Calculated properties

the reactant complex of the gas-phase ligand exchange ZrH2Cl2 + AlH3 → ZrH3Cl + AlH2Cl, singlet by r2SCAN-D4//ωB97X-D3(BJ) (remark: not checked against measurements) -> enthalpy change from the free reactants at 298 K -185.3 kJ mol⁻¹
the reaction NH3* → NH2* + H* on Ir(211) precovered with 1.6 (MeCp) per nm², 1.82 nm² cell by harmonic transition-state theory on RPBE//rev-vdW-DF2 -> log10 of the forward rate constant in s⁻¹ at 200 °C 5.1, log10 of the forward rate constant in s⁻¹ at 300 °C 6.5, log10 of the forward rate constant in s⁻¹ at 400 °C 7.5, log10 of the reverse rate constant in s⁻¹ at 300 °C, per site at unit coverages 0.4
rutile TiO2 (space group P42/mnm), Tc on Ti's site, net spin 1 μB at charge +2 and 2 μB at charge +1 by HSE06 (remark: depends on the cell's size; the host also self-traps holes; such energies were too low in their lab check) -> vertical optical emission energy, defect to valence band, charge +1 before capture 0.51 eV, vertical optical transition energy for hole ionization at q = +2 2.35 eV
Al/Cl co-substituted polar orthorhombic ZrO2, Al at 3.12% of the cation sublattice and Cl at 1.56% of the anion sublattice, fully relaxed, single Zr31AlO63Cl SQS by r2SCAN+rVV10 -> effective coordination number of Cl 2.6, average bond length l_av of Cl 2.396 Å
corundum (aluminium oxide), (Hf_Al + Ga_Al) complex, charge 0, spin 1/2, about C3 symmetry, nucleus: Hf with 6 O at 2.04 to 2.09 Å, part of the defect, 2.67 Å from the atom with the most spin by HSE06 (remark: hardly checked against measurements for such a metal; this charge is never the stable one; the orbital term is left out, and may be large; the isotropic part lacks core polarization) -> isotropic hyperfine coupling constant of ¹⁷⁷Hf 37.0 MHz, ¹⁷⁷Hf dipolar HFC A_dip (A∥ = A_iso + 2A_dip) 5.90 MHz
Fe(110) + adatom, reaction Fe* + 2 HCl(g) + N2H4(g) → FeCl2(N2H4)(g) + H2(g) at the added Fe atom (originally bonded to 4 Fe), 1.44 nm^2 surface supercell by r2SCAN+rVV10 (remark: not checked against measurements) -> ΔE_rxn per atom removed (overall reaction) -1.36 eV
hydroxylated monoclinic HfO2(-111), with 2.3 terminal OH, 2.3 bridging OH and 2.3 H2O per nm², surface O atom (bonded to H and Hf, and to In of the adsorbate; level with the adsorbate-free surface's top heavy atom) beside the adsorbed product of the step O-H* + InMe3 → O-InMe2* + CH4, coverage 0.76 per nm² by r2SCAN on r2SCAN+rVV10 geometries (remark: the product may have lower forms) -> initial-state Bader charge of O (no core hole) -1.32 e, final-state Bader charge of O, including the core-hole charge -0.84 e
amorphous In-Ga-Zn oxide (In:Ga:Zn = 3:1:1), O atom (bonded to 2 In and 2 Zn; 3.87 Å from the defect) at interstitial H (charge +1; as a hydroxyl; nearest metals In at 2.5 Å, Ga at 2.6 Å, In at 2.7 Å, In at 2.7 Å and In at 2.7 Å) by r2SCAN (remark: not checked against measurements; a learned potential made the glass; without the cell's charged background, about 0.2 eV higher per unit of positive charge; with the core hole its sign may differ) -> O 1s binding energy shift in the initial-state approximation, relative to the O mean in the pristine film -0.25 eV, change in the atom's initial-state O 1s binding energy on introducing the defect 0.06 eV
cubic strontium titanium oxide (space group Pm-3m, no. 221), Ir_Ti center by HSE06 (remark: a charge may not be stable) -> zero-phonon line (ZPL) for hole capture at q = 0 1.69 eV, relaxation energy E_rel (hole capture, initial charge 0) 0.85 eV, average vibrational quantum for hole capture by a center of charge 0 79 meV, lower bound on the HR factor for hole capture at charge 0 10.8, classical hole capture barrier from the configuration coordinate diagram (initial charge 0) 0.21 eV, photoluminescence peak energy for radiative recombination of a valence-band hole with the defect in charge state 0 0.84 eV
AlCl3 adsorbate on Rh(100) by rev-vdW-DF2 (remark: this method missed its lab check) -> chemisorption or physisorption energy (negative if bound) -2.42 eV, formation energy referenced to solid Al and gas-phase HCl and H2 -5.42 eV
adsorbate-free Pd (111) facet, surface Pd atom (bonded to 9 Pd, and to O of the adsorbate; level with the adsorbate-free surface's top heavy atom; one of 3 alike) beside the adsorbed product of the step H2O → OH* + H* (H2O dissociates at a bond to H), at a coverage of 0.95/nm² by r2SCAN on r2SCAN+rVV10 geometries (remark: the product may have lower forms) -> initial-state Bader charge of Pd (no core hole) 0.14 e, final-state Bader charge of Pd, including the core-hole charge 0.29 e
RuAl (space group Pm-3m), kink in the step along [1-11] on the (110) surface, unreconstructed, from the vicinal (6 5 -2) surface with kinks 8.6 Å apart and terraces 8.0 Å wide, the sort of kink that has 0.5 more Al atoms than the crystal and its terraces would have, for the Ru atom with 8 neighbours within 3.09 Å by PBEsol -> outward displacement from the bulk position normal to the vicinal surface -0.17 Å, average change from bulk in the lengths of bonds to neighboring atoms -2.3 %, ε_d − E_F (occupied states only) -1.79 eV
adsorbate-free Cu (100) facet, Cl atom (bonded to Mo) of intact adsorbed MoO2Cl2, at a coverage of 0.99/nm² by RPBE ΔSCF on r2SCAN+rVV10 geometries (remark: not checked against measurements; at best metastable, as a reacted form is lower; a charge-transfer final state, so the main line may lie higher) -> ΔBE(Cl 2p3/2) vs. Cl bonded to Mo in MoO2Cl2(g) (adsorbate-free surface work function Φ added) -3.56 eV
bare bixbyite-type Y2O3(111), ligand transfer O* + BBr3 → O-BBr2* + Br*, which hands Br to a top Y atom (originally bonded to 5 O), 1.94 nm^2 surface supercell by rev-vdW-DF2//r2SCAN+rVV10 (remark: not checked against measurements; the ligand ends on another atom) -> energy change of reaction from isolated reactants to product, best site found -4.02 eV
hydroxylated rutile SnO2(110) with surface densities of 4.7 terminal and 4.7 bridging OH per nm², Zn atom (in C2H5Zn; bonded to C, and to 2 O of the surface) of the adsorbed product of the step O-H* + ZnEt2 → O-ZnEt* + C2H6, at a coverage of 0.78/nm² by PBEsol ΔSCF on r2SCAN+rVV10 geometries (remark: its lab check passed, but had no case like this; its calibration, in a metal, may not carry over; the product may have lower forms) -> Zn 2p3/2 core ionization energy (relative to the vacuum level of the surface with no adsorbate, calibrated using one experimental peak) 1027.13 eV
indium gallium oxide (amorphous, 1 In per 1 Ga), In atom (neighbours O at 2.07, 2.07, 2.10 and 2.19 Å; H at 1.90 Å; nearest metal Ga at 3.29 Å; 1.9 Å from the defect) at an O vacancy holding two H (charge 0; as two H on metals; the missing O was bonded to 3 In and 1 Ga; nearest metals In at 1.9 Å, In at 2.1 Å, Ga at 2.4 Å, In at 2.5 Å and In at 3.9 Å) by HSE06 on r2SCAN geometries (remark: such values missed their lab check, which had only other elements; a learned potential made the glass; the sign means little, as η is near 1) -> C_Q (e²qQ/h) of ¹¹⁵In -181 MHz, η_Q 0.94
MoF5* → MoF4* + F* on the Si-terminated Mo3Si(110) surface with 5.9 CH3/nm² preadsorbed, cell cross-section 1.35 nm^2 by optB88-vdW//rev-vdW-DF2 (remark: the same calculation in rev-vdW-DF2 missed its lab check on clean surfaces' barriers; the layer rearranges into a higher form than its reference, and a lower one may exist; the surface itself rearranges; further bonds break past the saddle) -> activation energy (E_a) relative to the adsorbed reactant state 0.35 eV
4H-carborundum, Ir_i center, 4H polytype, charge 0, spin 1/2, about C1 symmetry, nucleus: C with 4 Si at 1.82 to 2.06 Å and 1 Ir at 2.15 Å, 3.36 Å from the atom with the most spin by DD-PBE0 on HSE06 geometries -> A_iso(¹³C) 0.44 MHz, axial component b of the carbon-13 hyperfine tensor (A∥ = a + 2b) 6.44 MHz, spin-up minus spin-down electron count in the atom's Voronoi cell 0.064 electrons
the reactant complex of the gas-phase protolysis InF3 + (CH3)3CNH2 → In((CH3)3CNH)F2 + HF, singlet by ωB97M-V//ωB97X-D3(BJ) (remark: not checked against measurements) -> enthalpy change from the free reactants at 298 K -165.7 kJ mol⁻¹
gallium zinc oxide (amorphous, 1 Ga per 1 Zn), O atom (bonded to 1 Ga and 2 Zn; 3.22 Å from the defect) at an O vacancy (charge +2; the missing O was bonded to 2 Ga and 1 Zn; nearest metals Ga at 1.8 Å, Zn at 2.5 Å, Ga at 2.6 Å, Ga at 2.7 Å and Ga at 3.4 Å) by LAK on r2SCAN geometries (remark: such values missed their lab check; a learned potential made the glass; includes a lasting rearrangement of the glass) -> oxygen-17 quadrupolar coupling C_Q 4.79 MHz
second transition state in the aqueous cleavage of the Si-C bond of Si(OSiH3)(OH)2-CH3 (a cluster model of a low-k organosilicate) by two HF, 3 further explicit waters, etchant at 1 mol/L, its parts already together, associative path; at this point: Si-C breaks and 2 H transfers by ωB97M-V/SMD//B3LYP-D4 -> WBI(Si–C_leaving) 0.43, intrinsic atomic orbital (IAO) charge on the Si center 1.88 e, IAO partial charge of the leaving carbon atom -0.87 e
molybdenum (Mo) (space group Im-3m, no. 229), randomly distributed Sb_Mo substitutional defects, concentration of 3.0 per 100 host sites by PBEsol -> closest Sb···Sb contact 2.97 Å, closest Sb···Mo contact 2.69 Å, closest Mo···Mo contact 2.59 Å
indium zinc oxide (amorphous, 1 In per 5 Zn), In atom (bonded to 4 O; to 5 O without the defect; 2.40 Å from the defect) at an O vacancy holding one H (charge +1; as H on metal; the missing O was bonded to 1 In and 3 Zn; nearest metals Zn at 2.1 Å, Zn at 2.2 Å, Zn at 2.4 Å, In at 2.4 Å and Zn at 3.1 Å) by HSE06 on r2SCAN geometries (remark: such values missed their lab check, which had only other elements; a learned potential made the glass) -> C_Q (e²qQ/h) of ¹¹⁵In -157 MHz
reactant complex of the gas-phase abstraction Ni(tmeda)Cl2 + O → Ni(CH3N(CH2)CH2CH2N(CH3)CH3)Cl2 + OH, triplet; tmeda: tetramethylethylenediamine by ωB97M-V//ωB97X-D3(BJ) (remark: not checked against measurements; spin-contaminated) -> enthalpy change from the free reactants at 298 K -66.4 kJ mol⁻¹
orthorhombic Hf0.5Zr0.5O2(100) on amorphous SiO2, added F atom (bonded to 1 Hf at 1.93 Å; 0.6 Å into the amorphous SiO2 from the interface) at an O vacancy with added 2 F (charge +1; spin moment 1 μB; at the interface) in a stack by HSE06 ΔSCF (remark: atoms' shifts narrowly missed their lab check; one small model of the interface; the alloy is an ordered stand-in; the mean of any spin-split line) -> core-level F 1s binding energy (from the valence band maximum of orthorhombic Hf0.5Zr0.5O2, calibrated to one measured line) 680.43 eV
a shorted capacitor of polar (Pca21) Hf0.5Zr0.5O2 (001) between W(110) electrodes, 8 cation planes thick, ordered alloy, bcc W strained to fit the film, abrupt single-domain model, polarization counted from cubic fluorite, with Ta in place of the metal of the electrode's first plane at its top interface, polarized toward the top interface by r2SCAN+rVV10 (remark: not checked against measurements) -> out-of-plane polarization at the film center normalized to the bulk value 98 %
a-SiO2 with 4.1 OH/nm², reaction O-H* + O-SbCl2* → (O)2SbCl* + HCl (later ligand exchange; following O-H* + SbCl3 → O-SbCl2* + HCl; the grafted Sb is bonded to one O of the surface), periodic surface cell, 1.45 nm² by transition-state theory on ωB97M-V//r2SCAN+rVV10 with a CCSD(T) cluster correction (remark: r2SCAN+rVV10 missed its lab check on barriers; one patch of a glass that a learned potential made; this method's largest rise lies between other states) -> common logarithm of the reaction rate constant over the barrier (s⁻¹) at T = 100 °C -0.2, common logarithm of the reaction rate constant over the barrier (s⁻¹) at T = 200 °C 2.4, common logarithm of the reaction rate constant over the barrier (s⁻¹) at T = 300 °C 4.0, common logarithm of the reaction rate constant over the barrier (s⁻¹) at T = 400 °C 5.2
short-circuited capacitor of tetragonal P4mm PbTiO3(001) with O-terminated IrO2(110) electrodes, 11 cation planes thick, ending in TiO2, rutile IrO2 strained to fit the film, abrupt single-domain model, planes counted from the interface that the polarization points away from by r2SCAN+rVV10 (remark: not checked against measurements; an electrode reconstructed) -> out-of-plane polar cation–anion displacement in cation layer 7 0.29 Å, out-of-plane polar cation–anion displacement in cation layer 8 0.39 Å, out-of-plane polar cation–anion displacement in cation layer 9 0.29 Å, out-of-plane polar cation–anion displacement in cation layer 10 1.05 Å, out-of-plane polar cation–anion displacement in cation layer 11 0.36 Å
La2O3(0001) (hexagonal, hydroxylated, 10.0 OH/nm²), O atom (in C4H13N2OTi; bonded to H and Ti; accepting an H bond from O) of the adsorbed product of the step O-Ti(NMe2)3* + H2O → O-Ti(NMe2)2(OH)* + HNMe2 (earlier: Ti(NMe2)4 binds at O-H and loses NMe2 as HNMe2), at a coverage of 0.83/nm² by PBEsol ΔSCF on r2SCAN+rVV10 geometries (remark: not checked against measurements; one of several forms of this termination; the surface is metastable, as it has a lower form; the product may have lower forms; a little less sure, as it converged slowly) -> ΔE_B(O 1s) relative to O bound to 2 H in H2O(g) -4.99 eV
reaction Ru(chd)(CO)3* + O* → Ru(chd)(CO)2* + CO2* on Ru(10-15) precovered with 5.9 O per nm², 1.69 nm² cell, chd: 1,3-cyclohexadiene by harmonic transition-state theory on r2SCAN+rVV10//rev-vdW-DF2 (remark: the same calculation in rev-vdW-DF2 missed its lab check on clean surfaces' barriers; a ligand is bound by another atom than usual; the layer rearranges into a higher form than its reference, and a lower one may exist; an adsorbed state may be short-lived; the barrier may be far too high, as the path may not begin at the reactant's lowest pose; the search may have missed a lower arrangement of the layer; may be too fast, as any rise to the separated fragments isn't counted) -> lg(k_f/s⁻¹) at 200 °C, site-normalised, unit coverages -3.7, lg(k_f/s⁻¹) at 300 °C, site-normalised, unit coverages -0.7, lg(k_f/s⁻¹) at 400 °C, site-normalised, unit coverages 1.4
Ta3N5 (space group Cmcm), Mn on Ta's site, on the 8f site with 6 N neighbours at a mean 2.09 Å, with the pure elements as reservoirs by HSE06 (remark: a lower state may be missing; a hybrid suits this metal reservoir poorly; not checked against measurements) -> formation energy (E_F = E_g/2) 4.07 eV, most stable charge state with the Fermi level at midgap -1 e, formation energy in the -1 charge state with the Fermi level at the valence band maximum 5.20 eV, formation energy in the -2 charge state with the Fermi level at the valence band maximum 6.58 eV
protonolysis reaction Pt(NH2)Cl(CO)2(g) + NH3(g) → Pt(NH2)2(CO)2(g) + HCl(g) by collision-limit rate theory on ωB97M-V//ωB97X-D3(BJ) (remark: this method missed its lab check on rates; no saddle was found, and the real rate may be far lower) -> log10 of an upper limit on the reaction probability per collision at 100 °C in the high-pressure limit -13.6, log10 of an upper limit on the reaction probability per collision at 200 °C in the high-pressure limit -10.8, log10 of an upper limit on the reaction probability per collision at 300 °C in the high-pressure limit -9.0, log10 of an upper limit on the reaction probability per collision at 400 °C in the high-pressure limit -7.7